{"formula": "triclinic Sr₁₆Cu₈O₂₃", "sg": "P1̄", "xc": "r2SCAN", "single-crystal elastic constant C45 [GPa]": 2.2, "single-crystal elastic constant C46 [GPa]": -5.5, "single-crystal elastic constant C56 [GPa]": 9.2}
{"formula": "tetragonal Ca₂RhPtN", "sg": "P4/mmm", "xc": "r2SCAN", "imaginary part of the interband dielectric function at 3 eV": 6.3, "imaginary part of the interband dielectric function at 5 eV": 3.6}
{"formula": "monoclinic Y₂MgRhO₆", "sg": "P2₁/c", "xc": "r2SCAN", "Néel temperature [K]": 40, "T_ord (mean field) [K]": 52, "TCW [K]": 12, "magnon bandwidth [meV]": 36, "maximum spin-wave velocity [km s⁻¹]": 9.4, "lowest magnon velocity [km s⁻¹]": 4.7}
{"formula": "rhombohedral Zr₂SbSe₂", "sg": "R3̄m", "case": "121Sb Mössbauer resonance", "xc": "r²SCAN+rVV10", "Sb Mössbauer shift δ (w.r.t. InSb) [mm/s]": 1.56, "quadrupolar coupling constant at the Sb nucleus [mm/s]": 2.72, "electric field gradient (EFG) Vzz at antimony nuclei [×10²¹ V/m²]": -6.20, "Sb quadrupolar asymmetry parameter ηQ": 0.00}
{"formula": "monoclinic Ba₂Mg₃Pt₂", "sg": "C2/m", "xc": "r2SCAN", "Mg–Pt nearest-neighbor distance [angstrom]": 2.73, "Ba–Pt nearest-neighbor distance [angstrom]": 3.30}
{"formula": "Ba3Ir4Zn2", "sg": "C2/m", "xc": "r2SCAN", "electric field gradient (EFG) Vzz at zinc nuclei [×10²¹ V/m²]": 10.6, "Zn quadrupolar asymmetry parameter ηQ": 0.55, "Zn quadrupolar coupling constant CQ (absolute value) [MHz]": 31.4, "position of the highest-frequency peak in the zinc NQR spectrum [MHz]": 8.94}
{"formula": "AgFe(SeO3)2", "sg": "Pna21", "xc": "r²SCAN+U shifted to the HSE06 gap", "refractive index n along [100] at λ = 589 nm": 2.05, "refractive index n along [010] at λ = 589 nm": 2.14, "refractive index nc at 589 nm": 2.10}
{"formula": "orthorhombic NiAuIn₂", "sg": "Imm2", "xc": "r2SCAN", "imaginary part of the interband dielectric function at 0.5 eV": 47, "imaginary part of the interband dielectric function at 0.75 eV": 22, "imaginary part of the interband dielectric function at 1 eV": 19, "imaginary part of the interband dielectric function at 1.25 eV": 28, "imaginary part of the interband dielectric function at 1.5 eV": 24, "imaginary part of the interband dielectric function at 2 eV": 16}
{"formula": "monoclinic Ba₆AgBi₂I₃", "sg": "C2/m", "xc": "HSE06", "theoretical bandgap [eV]": 0.00}
{"formula": "tetragonal TbAsO₄", "sg": "I4₁/amd", "xc": "r2SCAN", "in-plane (ab) hole effective mass [m_e]": 2.5, "hole effective mass along the c axis [m_e]": 6.0}
{"formula": "orthorhombic NiScInTe₃", "sg": "Cmcm", "xc": "HSE06", "size of the largest magnetic moment inside any nickel atomic sphere [μB]": 0.92}
{"formula": "tetragonal PdAuAl₄", "sg": "P4/mmm", "xc": "r2SCAN", "imaginary part of the interband dielectric function at 0.5 eV": 59, "imaginary part of the interband dielectric function at 0.75 eV": 20, "imaginary part of the interband dielectric function at 1 eV": 9.4, "imaginary part of the interband dielectric function at 1.25 eV": 5.6, "imaginary part of the interband dielectric function at 1.5 eV": 3.4, "imaginary part of the interband dielectric function at 2 eV": 1.7}